Computed values

Crystal	Symmetry	Case	Theory	Remark	Activation barrier for the jump [eV]
Nb	Im-3m, no. 229	hop of a single Zn impurity into an adjacent Nb vacancy, 2.86 Å jump with fractional vector 0.5, 0.5, 0.5	RPBE	not checked against measurements	0.64
Ru	P6₃/mmc, no. 194	hop of a single Pt impurity into an adjacent Ru vacancy, 2.64 Å jump with fractional vector 0.33, 0.67, 0.5	RPBE	not checked against measurements	2.11